compound, symmetry, system, functional, remark, result
(001)-oriented polar orthorhombic ZrO2 (space group Pca2_1) between short-circuited zirconium-terminated ZrB2(0001) electrodes, -, "single-domain film of 8 cation layers, sharp interfaces, ZrB2 (AlB2 structure) strained to the film lattice, P relative to cubic fluorite", RPBE on r2SCAN+rVV10 geometries, the same calculation in HSE06 missed its lab check; the film became distorted at an interface, electron barrier (interface that the polarization points away from) 0.77 eV; electron barrier (interface that the polarization points toward) 0.37 eV; hole barrier (interface that the polarization points away from) 3.15 eV; hole barrier (interface that the polarization points toward) 3.55 eV
reaction 2 Ni(EtCp)2(g) + SiH3Cl(g) → Ni2Si(s) + 4 cyclo[C(CHCH3)CHCHCHCH](g) + 3 H2(g) + HCl(g), -, -, rev-vdW-DF2, "this method missed its lab check, putting depositions too far uphill", electronic reaction energy 1.80 eV; reaction free energy with each gas at 1 bar (200 °C) -2.14 eV; reaction free energy with each gas at 1 bar (300 °C) -2.82 eV; reaction free energy with each gas at 1 bar (400 °C) -3.52 eV
a single Cu adatom on Ag(111) under 1.5% of biaxial compression, -, -, r2SCAN+rVV10, not checked against measurements, hopping diffusion barrier in the easiest direction 0.075 eV
zircon-type ZrSiO4, -, "La_Zr–v_O complex, charge -2, spin 1/2, about Cs symmetry, nucleus: O with 1 Si at 1.69 Å and 2 Zr at 2.11 to 2.32 Å, 2.32 Å from the atom with the most spin", hybrid DFT (HSE06), -, principal ¹⁷O hyperfine value (smallest in size) 8.31 MHz; principal ¹⁷O hyperfine value (middle in size) 9.98 MHz; principal ¹⁷O hyperfine value (largest in size) 12.3 MHz; core-polarization part of the isotropic ¹⁷O hyperfine coupling -0.71 MHz
beta-Ga2O3, C2/m, "Zr_Ga–v_Ga complex, at Ga sites with 4 O neighbors (average 1.84 Å) and 4 O neighbors (average 1.84 Å), spin moment 1 μB in the -1 charge state and 0 μB in the -2 charge state, with the -1 charge state in a metastable structure", hybrid DFT (HSE06), it has rearranged away from the named sites; one charge is never the lowest (negative U); such values missed their lab check, emission width at 0 K (electron capture at charge -1) 0.58 eV
"aqueous conversion of [Ce(C6H6NO6)(H2O)5] (distorted capped square antiprismatic, doublet, ligand bound by 1 amine N and 3 carboxyl O) to [Ce(C6H6NO6)(H2O)2] (trigonal prismatic, doublet, ligand bound by 1 amine N and 3 carboxyl O)", -, "balanced by liquid water; ligand, in any protonation state: nitrilotriacetate", PBE0-D3(BJ)/SMD//B3LYP-D4 with no outer waters, not checked against measurements, standard Gibbs energy change at 25 °C -6.4 kJ/mol
hydroxylated α-quartz SiO2(0001) with 9.7 geminal silanols per nm², -, "etch step (*O)2Si(OH)2 + HF(g) + MeOH(g) → (*O)2SiF(OH) + CH3OH(g) + H2O(g) (HF replacing OH, with MeOH as the proton's relay), surface unit cell of 1.44 nm²", transition-state theory on rev-vdW-DF2//r2SCAN+rVV10, r2SCAN+rVV10 missed its lab check on barriers; the products lie above the transition state, "log10 of the rate constant of crossing the barrier in s⁻¹ (from the adsorbed state, 25 °C) -0.3; log10 of the rate constant of crossing the barrier in s⁻¹ (from the adsorbed state, 250 °C) 5.1; log10 of the rate constant of crossing the barrier in s⁻¹ (from the adsorbed state, 600 °C) 8.0"
"AlH(CH3) on Cp-covered NiAl(110) (mixed Al/Ni termination, initially 3.7 Cp ligands per nm²)", -, 1.64 nm² surface supercell, rev-vdW-DF2, -, shortest bond from adsorbate Al to surface Ni 2.32 Å; shortest bond from adsorbate Al to surface Al 2.62 Å; shortest bond from adsorbate H to surface Al 1.77 Å; Al-C bond length within the adsorbate 1.98 Å; C-H bond length within the adsorbate 1.10 Å; Al-H bond length within the adsorbate 1.75 Å
monoclinic ZrO2, -, "Ga_Zr–Ta_Zr complex, charge -1, spin 1/2, about C1 symmetry, nucleus: Zr with 7 O at 2.04 to 2.28 Å, 3.42 Å from the atom with the most spin", hybrid DFT (HSE06), -, net spin on the atom (in its Voronoi cell) 0.007 electrons; net s spin on the atom (in its PAW sphere) 0.003 electrons; net d spin on the atom (in its PAW sphere) 0.005 electrons
wurtzite ZnS containing 25 at.% cadmium relative to total cations, -, "0 GPa, one Zn36Cd12S48 quasirandom supercell, spatially uniform +P to −P switching through P6_3/mmc", r2SCAN+rVV10, this method missed its lab check; real films switch at far lower fields, intrinsic coercive field from the path's steepest slope (forward) 33.7 MV/cm; intrinsic coercive field from the path's steepest slope (backward) 33.3 MV/cm
amorphous Ga-Zn mixed oxide with a molar Ga-to-Zn ratio of 1:1, -, "O atom (bonded to 1 Ga and 3 Zn; 3.68 Å from the defect) at an O vacancy (charge +2; the missing O was bonded to 4 Zn; nearest metals Zn at 2.3 Å, Zn at 2.5 Å, Zn at 2.7 Å, Zn at 2.7 Å and Ga at 3.3 Å)", DFT (r2SCAN), such values missed their lab check; a learned potential made the glass, quadrupole coupling C_Q of ¹⁷O -4.26 MHz; field-gradient asymmetry η 0.89
hydroxylated h-La2O3(0001) with 10.0 OH nm⁻², -, "Cl atom (in Cl3Ti; bonded to Ti) of the adsorbed product of the step O-H* + TiCl4 → O-TiCl3* + HCl, adsorption density 0.83 nm⁻²", HSE06 ΔSCF on r2SCAN+rVV10 geometries, "not checked against measurements; one of several forms of this termination; the surface is metastable, as it has a lower form; the product may have lower forms; a little less sure, as it converged slowly", core-level Cl 2p3/2 binding-energy shift (relative to Cl bonded to Ti in gaseous TiCl4) -4.42 eV